Calculated properties

At the PBE0-D3(BJ)//ωB97X-D3(BJ) level, the reactant complex of the gas-phase oxidative addition IrCl3 + CH3OH → IrH(CH3O)Cl3 (triplet) (remark: not checked against measurements; strong spin-orbit coupling is left out) shows a H(298 K) − ΣH(free reactants, 298 K) of -118.1 kJ/mol.
According to PBEsol on r2SCAN geometries, a Sc substitutional on Zr in B2Zr (P6/mmm, no. 191) (remark: not checked against measurements; may not be converged with the cell's size) has a heat of solution of scandium (references: bulk Sc and bulk Zr) of 0.14 eV.
At the HSE06 ΔSCF on r2SCAN+rVV10 geometries level, a C atom (in C12H31GaN3; bonded to 2 H, N and C; C-N 1.49 Å, C-C 1.51 Å; one of 2 alike) of reacted Ga(NEt2)3 (turned into C12H31GaN3 (with H from the slab, on O)) on α-cristobalite SiO2(101) surface with 4.9 single silanol groups per nm² (0.61 nm⁻² coverage) (remark: not checked against measurements; other products may be lower) shows a core-level C 1s binding-energy shift (relative to C bonded to 2 H, N and C in gaseous Ga(NEt2)3) of 0.91 eV.
At the hybrid DFT (HSE06) level, interstitially incorporated H close to where the SiO2 film meets the 4H-SiC(11-20) substrate (d = 4.3 Å from interface 1 into a-SiO2, bonding: 1 O (q = +1), 1 Si (q = -1)) (remark: one site in one model; a metastable level; its rebonding leaves an atom further out short of a bond; the H stays a proton, with its electrons on the stack's own atoms; this method missed its lab check) shows an ε(0/-1) − E_VBM, 4H-SiC of 2.13 eV, a 0/-1 charge-transition level with respect to the 4H-SiC CBM, positive below it of 1.00 eV, a (0/-1) charge transition level above the VBM of amorphous SiO2 of 4.45 eV and a (0/-1) charge transition level below the CBM of amorphous SiO2 of 3.03 eV.
According to ωB97X-D3(BJ), the transition state for the gas-phase protolysis reaction SiH(CH3)3 + PH3 → CH3SiH(CH3)PH2 + CH4 (on the singlet potential energy surface) has an imaginary-mode wavenumber (magnitude) of 1137 1/cm, a Si···H separation in the additional bonding contact between the reactants of 1.71 Å, a Si–H Mayer BO (additional inter-reactant bond) of 0.26 and a sum of Hirshfeld charges on the atoms of the first reactant of 0.18 e.
At the r2SCAN+rVV10 level, the band of the Hf-O stretch of O bonded to two Al and Hf (mixed with the Al-O stretch of O bonded to two Al and Hf; one mode per cell) at the reacting site after the step O-H* + HfBr4 → O-HfBr3* + HBr on hydroxylated alpha-Al2O3 (0001) carrying 15.3 × 10¹⁴ bridging OH/cm² (A_cell = 1.4 nm²) (remark: not checked against measurements; the product may have lower forms) shows a per-cell infrared absorption intensity for light polarized normal to the surface of 130 km/mol.
At the PBE0-D3(BJ)//ωB97X-D3(BJ) level, the prereaction complex for the ligand exchange ZrH3Cl(g) + AlH3(g) → ZrH4(g) + AlH2Cl(g) (calculated as a singlet) (remark: not checked against measurements) shows a H(298 K) − ΣH(free reactants, 298 K) of -202.2 kJ/mol.
At the DFT (r2SCAN) level, Ni3Si (Pm-3m) (L12 structure, in tension along [100], other stresses relaxed) (remark: run without spin, though a magnetic state lies lower at the highest stress; past the first instability in r2SCAN) shows an elastic strain energy per atom under a tensile strain of 5% of 19.0 meV per atom, an elastic strain energy per atom under a tensile strain of 7.5% of 42.7 meV per atom, an elastic strain energy per atom under a tensile strain of 10% of 75.1 meV per atom, an elastic strain energy per atom under a tensile strain of 12.5% of 115.7 meV per atom, an elastic strain energy per atom under a tensile strain of 15% of 162.8 meV per atom and an elastic strain energy per atom under a tensile strain of 17.5% of 215.5 meV per atom.
At the B3LYP-D4/C-PCM with no outer waters level, [TiF2(OH)3(H2O)]²⁻ dissolved in water (octahedral, S = 1/2) shows a highest harmonic vibrational frequency of 3842 1/cm.
According to binary-encounter-Bethe (BEB) theory on G0W0 levels//ωB97X-D3(BJ), gaseous Ga(NEtMe)2 (name: bis(ethylmethylamido)gallium) (remark: not checked against measurements) has an electron energy E_max at peak ionization cross section of 73 eV.
At the BEEF-vdW on rescaled rev-vdW-DF2 geometries level, a single arsenic atom substituted into the ruthenium lattice 2.3 Å beneath the (10-11) face (remark: the same calculation in rev-vdW-DF2 missed its lab check on pure metals) shows a substitution energy E_sub with AsH3 gas minus 3/2 H2 as the As reservoir and solid Ru as the Ru reservoir of 0.24 eV and an E_seg (vs. equivalent site 4.4 Å deep, negative when this site is preferred) of 0.22 eV.
At the r2SCAN-D4//ωB97X-D3(BJ) level, an intermediate of the gas-phase ligand exchange Cu(dmap)2 + AlH(CH3)2 → CuH(dmap) + Al(dmap)(CH3)2 (doublet, with both the old and the new bonds; dmap: 1-dimethylamino-2-propoxide) (remark: not checked against measurements) shows a H(298 K) − ΣH(free reactants, 298 K) of -180.0 kJ/mol.